Calculated properties

Hf2ZrSe4Te2 (P3m1) / optB88-vdW / DOS within ~0.2 eV of EF 0.191 states/eV per atom
Au3Ni5 (I4/mmm, tetragonal), (110) in-plane biaxial strain of -1% / LDA / DOS within ~0.2 eV of EF 1.575 states/eV per atom / spin polarization near the Fermi level -68.98 % / largest local spin magnetic moment μ_spin 0.525 μB
face-centered cubic Ru / PBEsol / DOS within ~0.2 eV of EF 1.099 states/eV per atom / ⟨vF⟩ 6.674 10⁵ m/s
NbTi (P3m1, trigonal) / TPSS / DOS within ~0.2 eV of EF 1.362 states/eV per atom